- HgZn2Te3 (33-1) (Cc, monoclinic): r2SCAN+rVV10 surface energy σ 0.4 J m⁻²